Simulation summary

With r²SCAN, we obtain for a neutral H interstitial in Zr4GeSi (P4/mcc) (24-atom cell) a maximum change in position of a host atom of 0.045 Å. With HSE06, we obtain for a neutral O vacancy defect (2-fold site) in BaZnCr2O8 (barium zinc chromium oxide) (R-3, #148) (36-atom supercell) a maximum change in position of a host atom of 2.547 Å. With r²SCAN, we obtain for a neutral H interstitial in Mg3Pd2Ag3 (P-62m) (24-atom cell) a maximum change in position of a host atom of 0.147 Å. Calculations on neutral H in an interstitial position in Sc-Hf-Ir compound ScHf3Ir12 (P4/mmm, #123) (32-atom supercell) with r²SCAN yield a maximum change in position of a host atom of 0.084 Å. Calculations on a neutral Ga interstitial in La2Cu4Zn3Ga (P-4m2) (30-atom cell) with r²SCAN yield a maximum change in position of a host atom of 2.519 Å. With r²SCAN, we obtain for the neutral Cd self-interstitial in CdSn5Te6 (cadmium tin telluride) (C2/m, #12) (36-atom supercell) a maximum change in position of a host atom of 0.419 Å. Calculations on neutral H in an interstitial position in BaCoO2 (barium cobalt oxide) (P3_121, #152) (36-atom supercell) with r²SCAN yield a maximum change in position of a host atom of 0.471 Å. Calculations on the neutral Bi self-interstitial in Y4Sb3Bi (Pm-3m, #221) (32-atom supercell) with r²SCAN yield a maximum change in position of a host atom of 2.554 Å. Calculations on neutral antisite Ca on the Ba sublattice in Ba-Ca-Ga compound BaCaGa (P4/nmm, #129) (24-atom supercell) with r²SCAN yield a maximum change in position of a host atom of 0.154 Å. Calculations on a neutral Zn vacancy in Cd3ZnS2Te2 (Pm) (32-atom cell) with r²SCAN yield a maximum change in position of a host atom of 0.257 Å. Calculations on neutral O in an interstitial position in Sr2Pd6BSi (C2/m, #12) (30-atom supercell) with r²SCAN yield a maximum change in position of a host atom of 0.538 Å. Calculations on a neutral Pd vacancy defect in PtPdSi (platinum palladium silicide) (P4/nmm, #129) (24-atom supercell) with r²SCAN yield a maximum change in position of a host atom of 0.138 Å. With r²SCAN, we obtain for a neutral Ge interstitial in Sn2Ge3 (I41) (30-atom cell) a maximum change in position of a host atom of 0.332 Å. Calculations on the neutral Ba self-interstitial in Ba5SnS6 (barium tin sulfide) (C2/m, #12) (36-atom supercell) with HSE06 yield a maximum change in position of a host atom of 4.296 Å. With r²SCAN, we obtain for the neutral Ir self-interstitial in Y3IrPdAgIn3 (P3, #143) (27-atom supercell) a maximum change in position of a host atom of 0.686 Å. Calculations on the neutral F self-interstitial in CaInVF6 (calcium indium vanadium fluoride) (P312, #149) (27-atom supercell) with PBEsol yield a maximum change in position of a host atom of 0.703 Å. With r²SCAN, we obtain for a neutral Te interstitial in Y6RhTe2 (P31m) (27-atom cell) a maximum change in position of a host atom of 0.817 Å. With r²SCAN, we obtain for a neutral Pt interstitial in Ir2Pt6GeSi7 (Pm) (32-atom cell) a maximum change in position of a host atom of 0.442 Å. Calculations on a neutral Te interstitial in KTlTe5 (Cm) (28-atom cell) with PBEsol yield a maximum change in position of a host atom of 2.165 Å. With r²SCAN, we obtain for neutral antisite Sc on the Ir sublattice in Sc-Ir compound Sc5Ir3 (P6_3/mcm, #193) (32-atom supercell) a maximum change in position of a host atom of 0.266 Å. With r²SCAN, we obtain for the neutral Bi self-interstitial in Hf-Pd-Bi compound HfPd9Bi2 (P4/mmm, #123) (24-atom supercell) a maximum change in position of a host atom of 0.886 Å. Calculations on neutral Cu in an interstitial position in NaSrRhF6 (sodium strontium rhodium fluoride) (P312, #149) (27-atom supercell) with HSE06 yield a maximum change in position of a host atom of 1.118 Å. With r²SCAN, we obtain for neutral H in an interstitial position in Mn-Fe-Ni compound Mn3FeNi12 (Cmmm, #65) (32-atom supercell) a maximum change in position of a host atom of 0.081 Å. Calculations on a neutral Si interstitial in Mg2IrSi2 (P4/mbm) (40-atom cell) with PBEsol yield a maximum change in position of a host atom of 2.640 Å.